Computed values

crystal, symmetry, system, functional, remark, result
VRuMo2O10, "P4, no. 75", "neutral Vac_O defect (next to 2 Ru), 28-atom cell", PBEsol, -, average nearest-neighbor outward relaxation at the defect site 0.044 Å; greatest distance moved by any host atom 0.105 Å
U2N2Te, "I4/mmm, no. 139", "(101) surface, 11.0 Å film", r2SCAN, -, surface energy 1.03 J m⁻²
ZrTiCoPd, "P4mm, no. 99", -, HISS, -, calculated energy gap 0.00 eV
BaCaZn, -, "(100)-oriented film, about 14 Å thick (on the ordered crystal's own axes), with Mg for the outermost Ca", vdW-DF3-opt2, -, average DOS within approximately ±0.2 eV of the Fermi level 1.003 states/eV per atom
V8Pt, "I4/mmm, no. 139", "(101) surface, 11.4 Å film", r2SCAN, -, surface energy 2.85 J m⁻²
La3Pt3P2, Cmcm, "(110) surface, 7.8 Å film", HSE06, doubtful: it includes the strain energy of another functional's geometry, surface energy 1.29 J m⁻²
InGaP2, "P1, no. 1", "Si_Ga defect (site 2 of 2), 1 in 8", SevenNet-l3i5+D3(BJ) (machine-learned potential), -, substitution energy E_sub 0.31 eV
IrCu3Al6, -, "(11-20)-oriented film, about 8 Å thick", r2SCAN, -, WF 4.72 eV
La2C2O, "C2/c, no. 15", "(010) surface, 6.4 Å film", LDA, doubtful: it includes the strain energy of another functional's geometry, surface energy 1.04 J m⁻²
In5Ga2AsSb6, "Cm, no. 8", "Ge_Ga defect (next to 1 As and 3 Sb), 1 in 6", HSE06, doubtful: it includes the strain energy of another functional's geometry, substitution energy E_sub 1.12 eV
TlGaF6, "R-3, no. 148", "Hg_Tl defect, 1 in 4", HSE06, -, substitution energy E_sub 4.08 eV
InGa4P3As2, "Imm2, no. 44", -, LDA, doubtful: it includes the strain energy of another functional's geometry, formation enthalpy -0.32 eV/atom
ScZr8, -, "(001)-oriented film, about 9 Å thick, with Lu for the outermost Sc", HSE06, -, calculated energy gap 0.00 eV
Ta2Si, "Pnma, no. 62", "(100) surface, 6.7 Å film", HSE12s, -, WF 3.55 eV
Na2CdBr4, "Cmmm, no. 65", "neutral Cd_i defect, 28-atom cell, from the pure elements", r2SCAN, -, formation energy 1.49 eV
CuPdAu7, "P312, no. 149", -, rMS-RPBEl, -, average DOS within approximately ±0.4 eV of the Fermi level 0.321 states/eV per atom; Pd2Au7–Cu2Au7 mixing energy (P-31m endmembers as reference) -5.028 meV atom⁻¹
Ag4ZnIn2, "C2/m, no. 12", "(100) surface, 5.8 Å film", BEEF-vdW, -, calculated energy gap 0.00 eV
Zr3Au2Zn4, -, "(001)-oriented film, about 14 Å thick ({10-11} on the underlying hexagonal axes), with Cu for the outermost Zn", r2SCAN, -, WF 4.03 eV
Sc2HfIr9, "P4/mmm, no. 123", "Cu_Ir defect (site 1 of 4), 1 in 18", PET-MAD-S 1.6 (machine-learned potential), -, substitution energy E_sub 0.55 eV
Ga3TeSeS, "Cm, no. 8", "2D sheet, 2 layers", HISS+SOC, doubtful, valence band maximum below the vacuum level 5.51 eV
W2ReS4Se2, Cm, -, r2SCAN+D3(BJ), -, formation enthalpy -0.68 eV/atom
Au2InBi, P-6m2, -, vdW-DF-cx, -, calculated energy gap 0.00 eV
B2 NiMn, "Pm-3m, no. 221", "Co_Mn defect, 1 in 16", PBEsol, -, average DOS within approximately ±0.4 eV of the Fermi level 0.877 states/eV per atom; spin polarisation in the vicinity of the Fermi level -40.54 %; net magnetic moment of the simulation cell (spin only) 66.63 μ_B; maximum spin magnetic moment on a single atom 3.423 μ_B
InGa2P3, P2, "neutral Ga vacancy (site 2 of 3), 24-atom cell, from the pure elements", PBEsol, -, formation energy 4.08 eV
Sr2SnI6, "C2/m, no. 12", "2D sheet, 2 layers", rVV10, -, hole effective mass mh* harmonically averaged over directions 1.197 m0
W2NiIr3Co2, "Pm, no. 6", -, PBEsol, -, formation enthalpy -0.22 eV/atom
Nb3S4, "P63/m, no. 176", "O_S defect (6-fold site), 1 in 16", LDA, -, average DOS within approximately ±0.4 eV of the Fermi level 0.443 states/eV per atom
HfTa2Nb2, "R-3m, no. 166", -, WC, -, calculated energy gap 0.00 eV
TaFe2Pt, I-4m2, "(100) surface, 5.6 Å film", TASK, -, WF 4.17 eV
LiIrPb2O6, "R3, no. 146", "Pt_Li defect, 1 in 4", r2SCAN, -, a-axis length 5.629 Å; unit-cell parameter c 13.63 Å; average bond length at the dopant site (3 nearest neighbors) 2.090 Å; relative variation of the volume per atom -0.777 %
TiPd2Au4, "C2/m, no. 12", "Sc_Ti defect, 1 in 4", r2SCAN, -, substitution energy E_sub -1.03 eV
pyrite-type RuO2, -, -, LDA, -, average DOS within approximately ±0.4 eV of the Fermi level 0.560 states/eV per atom